DFT results

DFT-HSE06 run on PtGeS (Pca21), temperature: 300 finished: lattice thermal conductivity in its best direction at 300 K by the Boltzmann equation in HSE06 = 31.20 W/(m K), mean lattice thermal conductivity with one isotope of each element at 300 K by the Boltzmann equation in HSE06 = 29.23 W/(m K), share of the heat-carrying phonons' scattering that is by four-phonon collisions at 300 K by the Boltzmann equation in HSE06 = 3.0 %, free path beyond which half of the heat is carried at 300 K by the Boltzmann equation in HSE06 = 173.4 nm, lattice thermal conductivity along a at 300 K by the Boltzmann equation in HSE06 = 28.56 W/(m K), lattice thermal conductivity along b at 300 K by the Boltzmann equation in HSE06 = 24.18 W/(m K)